First-principles data

- ordered GeSe₀.₇₅S₀.₂₅ in P1̄, triclinic: r2SCAN (remark: doubtful: it includes the strain energy of another functional's geometry) energy relative to the Pm order -0.692 meV/atom
- RuRhAl₂ in P2/m, monoclinic, chemically ordered, P4/mmm: PBE energy relative to the Pm order 3.566 meV/atom
- TaSbO₅ in P1, triclinic, P1 atomic arrangement with 33% mixed pairs: PBE0 (remark: doubtful: it includes the strain energy of another functional's geometry) energy relative to the Pm order -13.50 meV/atom
- ordered Mg₀.₂₅Zn₀.₇₅O in Cm, monoclinic, Cm atomic arrangement with 46% mixed pairs: SevenNet-0+D3(BJ) (machine-learned potential) energy relative to the Pm order 1.409 meV/atom